| crystal | system | functional | remark | log10 of the upper limit to the high-pressure-limit rate constant (s⁻¹) at 200 °C | log10 of the upper limit to the high-pressure-limit rate constant (s⁻¹) at 300 °C | log10 of the upper limit to the high-pressure-limit rate constant (s⁻¹) at 400 °C |
|---|---|---|---|---|---|---|
| gas-phase reaction RhCp(CO)2 → Rh(CO)2 + Cp | - | a collision-limit estimate on ωB97M-V//PBE0-D3(BJ) | not checked against measurements; unsure, as CCSD(T) disagrees | -20.2 | -13.1 | -8.1 |
| gas-phase reaction TiCp(NMe2)3 → TiCp(NMe2)2 + NMe2 | - | a collision-limit estimate on r2SCAN-D4//PBE0-D3(BJ) | not checked against measurements | -9.5 | -4.4 | -0.8 |
| gas-phase reaction InF3(py) → InF3 + pyridine | py: pyridine | a collision-limit estimate on r2SCAN-D4//PBE0-D3(BJ) | not checked against measurements | 0.1 | 3.1 | 5.2 |
| the gas-phase reaction Ir(acac)(C4H6) → Ir(acac) + butadiene | C4H6: butadiene, acac: acetylacetonato | a collision-limit estimate on r2SCAN-D4//PBE0-D3(BJ) | not checked against measurements | -25.0 | -17.1 | -11.6 |
| gas-phase reaction Ga(hfac) → Ga + hfac | hfac: hexafluoroacetylacetonato | a collision-limit estimate on PBE0-D3(BJ) | not checked against measurements | -31.1 | -22.6 | -16.6 |
| the gas-phase reaction IrI → Ir + I | - | a collision-limit estimate on PBE0-D3(BJ) | not checked against measurements; spin-orbit coupling is treated only roughly | -13.4 | -8.5 | -5.1 |
| the gas-phase reaction SnH3Ph → SnH3 + Ph | - | a collision-limit estimate on PBE0-D3(BJ) | not checked against measurements | -16.9 | -10.9 | -6.7 |
| gas-phase reaction InMe2(SMe) → InMe2 + SMe | - | a collision-limit estimate on CCSD(T)//PBE0-D3(BJ) | not checked against measurements | -15.4 | -9.5 | -5.3 |
| gas-phase reaction Ni(allyl)2 → Ni(allyl) + allyl | - | a collision-limit estimate on ωB97M-V//PBE0-D3(BJ) | not checked against measurements; unsure, as CCSD(T) disagrees | -15.0 | -8.8 | -4.5 |
| the gas-phase reaction WCl4 → WCl3 + Cl | - | a collision-limit estimate on r2SCAN-D4//PBE0-D3(BJ) | not checked against measurements | -25.5 | -18.1 | -12.8 |
| the gas-phase reaction RhCp(CO)(CNMe) → RhCp(CNMe) + CO | CNMe: methyl isocyanide | a collision-limit estimate on r2SCAN-D4//PBE0-D3(BJ) | not checked against measurements; a ground state's spin is unsure | -10.2 | -5.2 | -1.7 |
| gas-phase reaction ZrMeCl3 → ZrMeCl2 + Cl | - | a collision-limit estimate on ωB97M-V//PBE0-D3(BJ) | not checked against measurements | -37.2 | -27.6 | -20.9 |
| gas-phase reaction NbCl4(NH2) → NbCl4 + NH2 | - | a collision-limit estimate on r2SCAN-D4//PBE0-D3(BJ) | not checked against measurements | -12.3 | -6.9 | -3.2 |
| gas-phase reaction Si(tBu)Cl3 → SiCl3 + tBu | - | a collision-limit estimate on ωB97M-V//PBE0-D3(BJ) | not checked against measurements | -19.5 | -12.5 | -7.6 |
| gas-phase reaction Cu(mmp)2 → Cu(mmp) + mmp | mmp: 1-methoxy-2-methyl-2-propoxo | a collision-limit estimate on ωB97M-V//PBE0-D3(BJ) | not checked against measurements | -14.8 | -8.5 | -4.1 |
| gas-phase reaction Ru(CO)4(PH3) → Ru(CO)4 + PH3 | - | a collision-limit estimate on PBE0-D3(BJ) | not checked against measurements | 3.1 | 5.7 | 7.4 |